Calculated properties

Q: What does r2SCAN+rVV10 give for polar o-ZrO2 co-doped on the cation sublattice with Sc (9.38%) and V (9.38%) (unstressed, one Zr26Sc3V3O64 SQS, uniform polarization inversion, polar → tetragonal → reversed polar)?
A: The mean travel of the anions relative to the cations is 0.451 Å and the effective charge of an anion over its travel is -1.99 e.

Q: What does r2SCAN+rVV10 give for polar Pca2₁ orthorhombic Hf0.5Zr0.5O2 (film orientation (011), biaxial strain +1%, one Hf16Zr16O64 SQS, switching path: uniform, polar ↔ spacer layer swap)?
A: The mean travel of the anions relative to the cations is 0.559 Å and the effective charge of an anion over its travel is -1.94 e.

Task: estimate the r2SCAN+rVV10 result for polar o-Hf0.5Zr0.5O2 co-doped on the cation sublattice with Y (9.38%) and V (9.38%) (unstressed, one Hf13Zr13Y3V3O64 SQS, uniform polarization inversion, polar → tetragonal → reversed polar) (remark: the polar phase is strongly distorted).
Answer: mean travel of the anions relative to the cations 0.400 Å and effective charge of an anion over its travel -1.96 e

Task: estimate the r2SCAN+rVV10 result for polar orthorhombic ZrO2 with Sn substituting for 6.25% of the cations ((001) film with εxx = εyy = +2% in the film plane, one Zr30Sn2O64 SQS supercell, homogeneous reversal via space group Pbcm, O atoms traversing the cation planes).
Answer: mean travel of the anions relative to the cations 0.776 Å and effective charge of an anion over its travel -2.08 e

Q: What does r2SCAN+rVV10 give for polar Pca2₁ HfO2 containing Be on 3.12% of cation sites together with compensating O-site vacancies on 1.56% of O sites ((001) film with εxx = εyy = +2% in the film plane, one Hf31BeO63 SQS supercell, homogeneous reversal via space group Pbcm, O atoms traversing the cation planes)?
A: The mean travel of the anions relative to the cations is 0.746 Å and the effective charge of an anion over its travel is -2.10 e.

Task: estimate the r2SCAN+rVV10 result for wurtzite GaN containing 16.7 at.% indium relative to total cations (uniform switching path through layered-hexagonal, (0001) film, ε_biax = +2%, one quasirandom Ga40In8N48 cell).
Answer: mean travel of the anions relative to the cations 1.221 Å and effective charge of an anion over its travel -3.04 e

Q: What does r2SCAN+rVV10 give for Hf0.5Zr0.5O2:(Gd,F) in the polar Pca2₁ phase, 12.5% cation-site Gd and 6.25% anion-site F (unstressed, one Hf14Zr14Gd4O60F4 SQS, uniform polarization inversion, polar → tetragonal → reversed polar) (remark: the tetragonal structure is distorted)?
A: The mean travel of the anions relative to the cations is 0.556 Å and the effective charge of an anion over its travel is -1.82 e.

Task: estimate the r2SCAN+rVV10 result for Pca2_1 Hf0.5Zr0.5O2:Si with 6.25% Si on the cation sublattice and 1.56% uncompensated O vacancies on the O sublattice (unstressed, one Hf15Zr15Si2O63 SQS, uniform polarization inversion, polar → tetragonal → reversed polar) (remark: the tetragonal structure is distorted).
Answer: mean travel of the anions relative to the cations 0.454 Å and effective charge of an anion over its travel -2.01 e

Task: estimate the r2SCAN+rVV10 result for polar o-ZrO2 co-doped on the cation sublattice with Ge (3.12%) and Sn (3.12%) (stress-free, one Zr30GeSnO64 SQS, homogeneous ferroelectric reversal, oxygen shifting across the cation planes via the Pbcm phase).
Answer: mean travel of the anions relative to the cations 0.755 Å and effective charge of an anion over its travel -2.04 e

Task: estimate the r2SCAN+rVV10 result for Hf0.5Zr0.5O2:(La,H) in the polar Pca2₁ phase, 6.25% cation-site La and 3.12% anion-site H (unstressed, one Hf15Zr15La2O62H2 SQS, uniform polarization inversion, polar → tetragonal → reversed polar).
Answer: mean travel of the anions relative to the cations 0.544 Å and effective charge of an anion over its travel -1.89 e

Task: estimate the r2SCAN+rVV10 result for polar Pca2₁ HfO2 containing Sc on 6.25% of cation sites together with compensating O-site vacancies on 1.56% of O sites (film orientation (111), biaxial strain +3%, one Hf30Sc2O63 SQS, switching path: uniform, polar ↔ spacer layer swap).
Answer: mean travel of the anions relative to the cations 0.448 Å and effective charge of an anion over its travel -1.92 e

Q: What does r2SCAN+rVV10 give for polar Pca2₁ HfO2 containing Ba on 6.25% of cation sites together with compensating O-site vacancies on 3.12% of O sites ((001) film with εxx = εyy = -2% in the film plane, one Hf30Ba2O62 SQS supercell, homogeneous reversal via space group Pbcm, O atoms traversing the cation planes)?
A: The mean travel of the anions relative to the cations is 0.626 Å and the effective charge of an anion over its travel is -2.00 e.